{"formula": "NbTe₄W", "sg": "Pmn2₁, no. 31", "case": "sheet, thickness 1 layer", "xc": "PBE+D3(BJ)", "energy of cleavage [J/m^2]": 0.65}
{"formula": "Hf₃Sc", "case": "(0001) film, approx. thickness 10 Å, Cd instead of the outermost Hf", "xc": "GGA-PBEsol", "DOS within ~0.2 eV of EF [states/eV per atom]": 0.974}
{"formula": "InN₅Sc₃Y", "sg": "Imm2, no. 44", "xc": "GGA-PBEsol", "volume [A^3/atom]": 12.1}
{"formula": "S₄TaZr", "sg": "P2/m, no. 10", "case": "sheet, 2-layer stack", "xc": "PBE+D3(BJ)", "energy of cleavage [J/m^2]": 0.54}
{"formula": "OPb", "case": "sheet", "xc": "HSE", "valence band maximum below the vacuum level [eV]": 5.15}
{"formula": "HfPtSe₄", "sg": "P3̄m1, no. 164", "case": "neutral Pt_Se center (next to 3 Hf), 24 atoms/cell", "xc": "rev-vdW-DF2", "DOS within ~0.4 eV of EF [states/eV per atom]": 0.070}
{"formula": "Li₂Si", "sg": "R3̄m, no. 166", "case": "neutral V_Li center (13-fold site), Si-rich limit, 24-atom supercell", "xc": "GGA-PBE", "remark": "doubtful: it includes the strain energy of another functional's geometry", "E_f [eV]": 0.85}
{"formula": "FTeY(100) surface", "sg": "P4/nmm, no. 129", "case": "slab thickness = 12.2 Å", "xc": "GGA-PBEsol", "valence band maximum below the vacuum level [eV]": 4.50}